TiZrNTe₂, atomically thin sheet by GGA-PBEsol => DOS within ~0.4 eV of EF 0.452 states/eV per atom
trigonal InAlNSb (No. 156), neutral Al-on-Sb antisite defect (Al_Sb), cell size N_atoms = 36 by GGA-PBE => DOS within ~0.4 eV of EF 0.228 states/eV per atom
tetragonal Mg₆HgSn (No. 123) by PW91 => DOS within ~0.4 eV of EF 0.378 states/eV per atom
cubic Si₄GeC₃ (No. 215), neutral Ge vacancy (V_Ge), cell size N_atoms = 32 by RPBE (remark: doubtful) => DOS within ~0.4 eV of EF 0.158 states/eV per atom
orthorhombic NbW₃Se₈ (No. 25) by GFN1-xTB (tight binding) => DOS within ~0.4 eV of EF 0.302 states/eV per atom
orthorhombic ordered Hf₀.₅Ti₀.₅Si₂ (No. 22), Zr dopant on a Hf site (Zr_Hf), 1 out of 6 by GGA-PBEsol => DOS within ~0.4 eV of EF 0.339 states/eV per atom
trigonal GeSi₂C₂Sn (No. 156), Ga dopant on a Si site (Ga_Si) (next to 4 Ge), doped with 8.33% gallium by LDA => DOS within ~0.4 eV of EF 0.144 states/eV per atom
cubic LuNiZnIn (No. 216) by AM05 (remark: doubtful) => DOS within ~0.4 eV of EF 0.424 states/eV per atom
AlB2-type ZrB2 (P6/mmm), neutral B interstitial, 24-atom cell by LDA => DOS within ~0.4 eV of EF 0.152 states/eV per atom
Nb6InSn (Pm-3), Al substituting for Sn, 1 in 4 by GGA-PBEsol (remark: doubtful: the average over energy may be far from the value at the Fermi level itself, and can even change the other way) => DOS within ~0.4 eV of EF 1.219 states/eV per atom
eta-MgZn₂ (No. 194), Sc dopant on a Mg site (Sc_Mg), 1 out of 12 by GGA-PBEsol => DOS within ~0.4 eV of EF 0.271 states/eV per atom
SrCuO2 (Cmcm), Ba substituting for Sr, 1 in 8 by GGA-PBEsol => DOS within ~0.4 eV of EF 0.172 states/eV per atom
TaNb2VC3 (R3m), neutral Ta vacancy, 28-atom cell by r²SCAN => DOS within ~0.4 eV of EF 0.461 states/eV per atom
tetragonal ordered CdS₀.₅Se₀.₅ (No. 123), neutral S vacancy (V_S), cell size N_atoms = 32 by GGA-PBEsol => DOS within ~0.4 eV of EF 0.116 states/eV per atom
rock-salt InN (No. 225) by GGA-PBE (remark: doubtful) => DOS within ~0.4 eV of EF 0.040 states/eV per atom
triclinic PdPtGe (No. 1), neutral Pt vacancy (V_Pt) (site 1 of 3), cell size N_atoms = 27 by GGA-PBE => DOS within ~0.4 eV of EF 0.247 states/eV per atom
tetragonal Co₂ZrSi₂ (No. 139), Ni dopant on a Co site (Ni_Co), 1 out of 10 by GGA-PBEsol => DOS within ~0.4 eV of EF 0.593 states/eV per atom
Pd by GGA-PBEsol (remark: doubtful) => DOS within ~0.4 eV of EF 1.627 states/eV per atom
hexagonal MoRu₅ (No. 187), Co dopant on a Ru site (Co_Ru) (site 3 of 3), doped with 20% cobalt by PW91 => DOS within ~0.4 eV of EF 1.012 states/eV per atom, spin polarisation near the Fermi level -1.33 %, net spin magnetization integrated over the cell 1.153 μB, largest single-site spin moment (m_max) 1.046 μB
trigonal Si₂CGe (No. 156), S dopant on a C site (S_C), 1 out of 9 by GGA-PBE => DOS within ~0.4 eV of EF 0.196 states/eV per atom
Zr₂AlN MAX phase by r²SCAN => DOS within ~0.4 eV of EF 0.366 states/eV per atom
C49 TiSi₂, Ga dopant on a Si site (Ga_Si) (8-fold site), 12.5% Ga doping, +1.5% biaxial strain in the (010) plane by PBE+D2 => DOS within ~0.4 eV of EF 0.299 states/eV per atom
trigonal HfSTe (No. 156) by GGA-PBEsol => DOS within ~0.4 eV of EF 0.248 states/eV per atom
monoclinic TiVCo₂Si₂ (No. 11) by WC => DOS within ~0.4 eV of EF 0.791 states/eV per atom
triclinic ordered PtS₀.₈Se₁.₂ (No. 1), neutral Pt vacancy (V_Pt) (site 4 of 5), cell size N_atoms = 30 by MS2 => DOS within ~0.4 eV of EF 0.304 states/eV per atom
tetragonal ordered Hf₀.₅Ti₀.₅Ga₂ (No. 119), Hg dopant on a Ga site (Hg_Ga) (next to 6 Ga, 2 Hf and 4 Ti), 1 out of 16 by GGA-PBE => DOS within ~0.4 eV of EF 0.366 states/eV per atom
TaZrCu (I4mm) by GGA-PBEsol => DOS within ~0.4 eV of EF 0.883 states/eV per atom
orthorhombic Ba₈Bi₂AsP (No. 38) by GGA-PBEsol => DOS within ~0.4 eV of EF 0.619 states/eV per atom
FeB-type TiSi by LDA => DOS within ~0.4 eV of EF 0.391 states/eV per atom
orthorhombic NbWCN (No. 25), neutral C-on-N antisite defect (C_N), cell size N_atoms = 32 by r2SCAN+SOC => DOS within ~0.4 eV of EF 0.142 states/eV per atom
BaTaO3 (Pm-3m) by GGA-PBE => DOS within ~0.4 eV of EF 0.236 states/eV per atom
TaWMoP3 (Pm) by RPBE => DOS within ~0.4 eV of EF 0.402 states/eV per atom